DFT results

At the PBEsol on HSE06 geometries level, Au on Si's site next to Se on Si's site in diamond cubic Si in Fd-3m (charge 0, spin 1/2, about Cs symmetry, nucleus: Si with 4 Si at 2.36 to 2.37 Å, 5.9 Å from the atom with the most spin, mean of 2 alike) (remark: not a gapped ground state in this method; sensitive to the k-mesh; the isotropic part lacks core polarization) shows a ²⁹Si isotropic hyperfine coupling constant of -27.7 MHz and an axial component b of the ²⁹Si hyperfine tensor (A∥ = a + 2b) of -3.49 MHz.
According to DD-PBE0 on HSE06 geometries, a P-on-C substitution paired with a P-on-Si substitution (P_C–P_Si) in 4H-SiC (4H polytype, charge +1, spin 1/2, on the hexagonal site of C and the quasi-cubic site of Si, about Cs symmetry, nucleus: Si with 4 C at 1.88 to 1.90 Å, 2.78 Å from the atom with the most spin) (remark: this charge is never the stable one; rough, as it's sensitive to the k-mesh; the isotropic part lacks core polarization) has a ²⁹Si isotropic hyperfine coupling constant of -0.89 MHz and an axial component b of the ²⁹Si hyperfine tensor (A∥ = a + 2b) of -1.38 MHz.
According to PBEsol on HSE06 geometries, a Tc-on-Si substitution (Tc_Si) in α-quartz SiO₂ (charge 0, spin 1/2, about C2 symmetry, nucleus: Si with 4 O at 1.60 to 1.62 Å, 3.16 Å from the atom with the most spin, mean of 2 alike) (remark: the ground state is unsure; the isotropic part lacks core polarization) has a ²⁹Si isotropic hyperfine coupling constant of -2.93 MHz and an axial component b of the ²⁹Si hyperfine tensor (A∥ = a + 2b) of -0.81 MHz.
According to HSE06, Co on Si's site in zinc-blende SiGe in F-43m (an ordered alloy, charge -2, spin 3/2, about Td symmetry, nucleus: Si with 4 Ge at 2.39 to 2.40 Å, 7.86 Å from the atom with the most spin, mean of 12 alike) (remark: the isotropic part lacks core polarization) has a ²⁹Si isotropic hyperfine coupling constant of -1.49 MHz and an axial component b of the ²⁹Si hyperfine tensor (A∥ = a + 2b) of -0.22 MHz.
At the HSE06 level, Cd on Si's site in β-Si3N4 in P63/m (charge -1, spin 1/2, about Cs symmetry, nucleus: Si with 4 N at 1.64 to 1.77 Å, 3.61 Å from the atom with the most spin, mean of 2 alike) (remark: the isotropic part lacks core polarization) shows a ²⁹Si isotropic hyperfine coupling constant of 3.21 MHz and an axial component b of the ²⁹Si hyperfine tensor (A∥ = a + 2b) of -0.34 MHz.
At the r2SCAN on HSE06 geometries level, Ti on Hf's site next to a vacancy of O in HfSiO4 in I41/amd (charge +1, spin 1/2, about Cs symmetry, nucleus: Si with 4 O at 1.62 to 1.63 Å, 3.46 Å from the atom with the most spin) (remark: the isotropic part lacks core polarization) shows a ²⁹Si isotropic hyperfine coupling constant of -6.64 MHz and an axial component b of the ²⁹Si hyperfine tensor (A∥ = a + 2b) of -0.70 MHz.